[r²SCAN + Kubo-Greenwood on PBEsol geometries] cubic CoSi2 (cobalt disilicide) (Fm-3m), Co lattice sites left vacant at random, 12.1 per 100 lattice sites, or 36% of the Co sites, atoms at rest, averaged over directions (remark: not checked against measurements): electrical resistivity in the T → 0 limit = 104 μΩ·cm, residual resistivity per unit defect concentration = 8.6 μΩ cm per % of sites
[LDA + Kubo-Greenwood on PBEsol geometries] cubic RuAl (ruthenium monoaluminide) (Pm-3m), random distribution of interstitial nitrogen, 11.8 per 100 lattice sites, atoms at rest, averaged over directions (remark: not checked against measurements): electrical resistivity in the T → 0 limit = 89.9 μΩ·cm, residual resistivity per unit defect concentration = 7.6 μΩ cm per % of sites
[PBEsol + Kubo-Greenwood] orthorhombic NiSi (nickel monosilicide) (Pnma), anti-site disordering, long-range order parameter 0.50, where 1 is ordered and 0 random, atoms at rest, averaged over directions (remark: not checked against measurements; the lattice partly rebuilt itself on relaxing; a cell changed shape, which a film might not allow): electrical resistivity in the T → 0 limit = 153 μΩ·cm